First-principles data

formula, space group, theory, result
ordered In₀.₂Al₀.₈Sb, "Cm, #8", r²SCAN, mean distance from Sb to its 4 nearest neighbours 2.707 Å
InGa2Al3As4BiSb, Cm, r²SCAN, mean distance from Sb to its 4 nearest neighbours 2.651 Å; mean distance from Bi to its 4 nearest neighbours 2.689 Å
ordered Ga₀.₇₅Al₀.₂₅Sb, "Pm, #6", r²SCAN, mean distance from Sb to its 4 nearest neighbours 2.660 Å
AsBaMnNiSb, "C222₁, #20", PBEsol, mean distance from Sb to its 4 nearest neighbours 2.571 Å